Calculated properties

1. TaCo2Ni, film, in (0001) orientation,, ~12 Å thick, indexed on the ordered crystal's axes: r2SCAN meta-GGA average DOS within approximately ±0.2 eV of the Fermi level 0.593 states/eV per atom, spin polarization around the Fermi energy -69.34 %, largest on-site spin moment 1.169 Bohr magnetons
2. hexagonal Y3AuAl3Si2 (space group P-62m): HSE06 hybrid DFT average DOS within approximately ±0.2 eV of the Fermi level 0.420 states/eV per atom